Calculated properties

formula & space group & case & theory & remark & result & expt. \\
\hline
ordered Mg$_{0.5}$Hg$_{0.5}$S & #160 & - & LDA & - & calculated smallest direct gap 0.680 eV & - \\
PdCo$_2$ & #164 & - & PBE & - & density of states within about 0.2 eV of the Fermi level 0.811 states/eV per atom; mean Fermi velocity 3.951 10⁵ m/s; spin polarisation near the Fermi level -59.95 %; largest spin moment on one atom 1.808 μB & - \\
LaPbAlNbO$_6$ & #216 & -1% (111) biaxial strain & PBE & - & density of states within about 0.2 eV of the Fermi level 0.531 states/eV per atom; energy relative to the unstrained cell 1.502 meV/atom; mean in-plane stress, positive in tension -2.184 GPa & - \\
VCrRu$_2$N$_4$ & #156 & - & SevenNet-l3i5 (machine-learned potential) & doubtful: it relaxed to a cell whose proportions differ from the given one's by over 8%; without LO-TO splitting & top optical phonon 788 cm⁻¹ & - \\
ordered Zr$_{0.6}$Hf$_{0.4}$S$_2$ & #139 & 1.5 GPa & PBEsol & - & density of states within about 0.4 eV of the Fermi level 0.226 states/eV per atom & - \\
MoTeO$_4$ & #65 & - & PBEsol & - & density 6.274 g/cm³; mean distance to the nearest neighbour 2.041 Å; lattice constant a 6.798 Å; lattice constant b 6.801 Å; lattice constant c 3.292 Å; mean distance from the Mo site to its 6 nearest neighbours 2.033 Å & - \\
PtAgCuAl & #47 & +1% (001) biaxial strain & PBEsol & - & density of states within about 0.2 eV of the Fermi level 0.378 states/eV per atom; mean Fermi velocity 6.821 10⁵ m/s; energy relative to the unstrained cell 1.666 meV/atom & - \\
ZnO & #225 & lattice parameters set to NiO values & LDA & - & bulk modulus 359 GPa & unstrained ZnO (wurtzite, P63mc): bulk modulus = 139 GPa \\
CuAl$_3$ & #123 & - & PET-OMat-S (machine-learned potential) & - & lowest optical phonon at the zone centre (negative if imaginary) 90.09 cm⁻¹ & - \\
In$_2$AlN$_2$Sb & #6 & - & r²SCAN & - & density of states within about 0.4 eV of the Fermi level 0.238 states/eV per atom & - \\
ordered Ga$_{0.5}$Al$_{0.5}$N & #8 & +1.2% (001) biaxial strain & BLYP & - & calculated band gap 2.82 eV & - \\
ReMoO$_6$ & #123 & - & r²SCAN & - & density of states within about 0.2 eV of the Fermi level 0.159 states/eV per atom & - \\